Compound  Space group  System  Functional  Remark  Result
tetragonal GaCo2Hf  P4/mmm  Au on the Co site (Au_Co), 1/16 substitution  HSEsol  doubtful: the average over energy may be far from the value at the Fermi level itself, and can even change the other way  mean density of states in a window of roughly ±0.4 eV centred on EF 0.356 states/eV per atom
cubic SnNbK2O6  Fm-3m  -  r²SCAN+rVV10  -  mean density of states in a window of roughly ±0.4 eV centred on EF 0.484 states/eV per atom
rhombohedral GaPt3Sc4  R-3m  neutral Sc-site vacancy (V_Sc) (8-fold site), 32-atom host supercell  r²SCAN  -  mean density of states in a window of roughly ±0.4 eV centred on EF 0.577 states/eV per atom
orthorhombic NbHf3C4  Cmmm  -  r²SCAN+SOC  -  mean density of states in a window of roughly ±0.4 eV centred on EF 0.213 states/eV per atom
cubic PdCoV6  Pm-3  neutral Pd antisite on the Co site (Pd_Co), 32-atom host supercell  GGA-PBEsol  -  mean density of states in a window of roughly ±0.4 eV centred on EF 1.248 states/eV per atom
hexagonal titanium ditelluride (TiTe2)  P63mc  As on the Te site (As_Te) (site 1 of 2), 1/16 substitution  LDA  -  mean density of states in a window of roughly ±0.4 eV centred on EF 0.468 states/eV per atom
tetragonal ordered LaIr2As0.5P1.5  P-4m2  Ge on the As site (Ge_As), 1/4 substitution  AM05  -  mean density of states in a window of roughly ±0.4 eV centred on EF 0.494 states/eV per atom
tetragonal NiIr2O6  P42/mnm  -  HSE  -  mean density of states in a window of roughly ±0.4 eV centred on EF 0.271 states/eV per atom; spin polarization near the Fermi level 45.62 %; largest atomic spin magnetic moment 1.647 Bohr magnetons
MoPd12  Im-3  -  vdW-DF-C09  -  mean density of states in a window of roughly ±0.4 eV centred on EF 1.210 states/eV per atom
rhombohedral Ni4BaO8  R-3m  -  r²SCAN  doubtful: the average over energy may be far from the value at the Fermi level itself, and can even change the other way  mean density of states in a window of roughly ±0.4 eV centred on EF 0.390 states/eV per atom; spin polarization near the Fermi level 13.73 %
trigonal ordered In2.5Al0.5N2As  P3m1  Pb on the In site (Pb_In) (site 1 of 5), 1/15 substitution  r²SCAN  -  mean density of states in a window of roughly ±0.4 eV centred on EF 0.136 states/eV per atom
monoclinic Cu3Ag2Pd4  C2/m  neutral H interstitial (H_i), 36-atom host supercell  HSE  -  mean density of states in a window of roughly ±0.4 eV centred on EF 0.230 states/eV per atom